First-principles data

- a Ga dangling bond (backed by two As and one O) near the interface of Al2O3 on cation-terminated In0.5Ga0.5As(001), 0.5 Å into the In0.5Ga0.5As from interface 1, the upper cation-terminated (001) face of In0.5Ga0.5As against Al2O3, total charge +1, reaction: Ga-H + H in a bond of the channel → bare Ga + H2: DFT-HSE06 (remark: one path at one site in one model; the bonds that change differ from those named; not checked against measurements) transition state (TS) energy with the zero set at the non-interacting neutral dangling bond, gas-phase H₂ and In₀.₅Ga₀.₅As valence-band-edge hole 0.31 eV